Calculated properties

Formula	Symmetry	Theory	Remark	Result
orthorhombic Ag2PSe3	No. 19	HSE06	-	calculated E_g^dir 1.87 eV; calculated E_g^SOC 1.86 eV
AgPtF4	I4/mcm	HSE06	-	calculated E_g^dir 1.48 eV
triclinic SrAg2NpCl8	No. 2	HSE06	-	calculated E_g^dir 2.44 eV
orthorhombic BaSmAuTe3	No. 63	HSE06	4f levels left out	calculated E_g^dir 1.42 eV; calculated E_g^SOC 0.93 eV; calculated minimum direct band gap with spin-orbit coupling 1.23 eV
rhombohedral KTl2V3F12	No. 166	HSE06	-	calculated E_g^dir 3.13 eV; calculated E_g^SOC 3.11 eV
monoclinic Na3LaU2N6	No. 12	HSE06	-	calculated E_g^dir 2.33 eV; calculated E_g^SOC 1.99 eV; calculated minimum direct band gap with spin-orbit coupling 2.10 eV
hexagonal Ho3CuGeS7	No. 173	HSE06	4f levels left out	calculated E_g^dir 2.81 eV
NaRaTiNbO6	F-43m	r²SCAN	-	calculated E_g^dir 2.05 eV; calculated E_g^SOC 2.02 eV
rhombohedral Cs2LiV3F12	No. 148	HSE06	-	calculated E_g^dir 3.32 eV
orthorhombic LaNpF6	No. 44	HSE06	-	calculated E_g^dir 4.12 eV
orthorhombic BaCeCuTe3	No. 63	HSE06	-	calculated E_g^dir 1.67 eV
orthorhombic KNaLi2(SO4)2	No. 19	HSE06	-	calculated E_g^dir 7.36 eV; calculated E_g^SOC 7.34 eV